baddeleyite (O2Zr), F_i–Cl_O complex, charge +1, spin 1/2, on the O site with 3 Zr at a mean 2.09 Å, about C1 symmetry, nucleus: O with 3 Zr at 2.04 to 2.14 Å, 2.57 Å from the atom with the most spin
functional: PBEsol on HSE06 geometries
remark: this charge is never the stable one
isotropic ¹⁷O hyperfine coupling a: -4.30 MHz
axial ¹⁷O hyperfine coupling b (A∥ = a + 2b): -4.69 MHz
quadrupole coupling eQVzz/h of ¹⁷O: -0.68 MHz
net spin on the atom (in its Voronoi cell): 0.028 electrons

o-HfO2 (Pca2_1, orthorhombic), Sc_Hf–F_O complex, charge -1, spin 1/2, on the O site with 3 Hf at a mean 2.10 Å, about C1 symmetry, nucleus: O with 4 Hf at 2.11 to 2.25 Å, 2.25 Å from the atom with the most spin
functional: r2SCAN on HSE06 geometries
remark: this charge is never the stable one; the electron may be partly the host's own; in a test radical the isotropic part was over 25% off the all-electron value
isotropic ¹⁷O hyperfine coupling a: -19.3 MHz
axial ¹⁷O hyperfine coupling b (A∥ = a + 2b): -6.94 MHz

alpha-Al2O3 (R-3c), Cd on Al's site, charge 0, spin 1/2, about C1 symmetry, nucleus: O with 3 Al at 1.83 to 1.97 Å and 1 Cd at 2.03 Å, 4.11 Å from the atom with the most spin
functional: PBEsol on HSE06 geometries
isotropic ¹⁷O hyperfine coupling a: -17.0 MHz
axial ¹⁷O hyperfine coupling b (A∥ = a + 2b): -30.1 MHz
quadrupole coupling eQVzz/h of ¹⁷O: -3.66 MHz
net spin on the atom (in its Voronoi cell): 0.181 electrons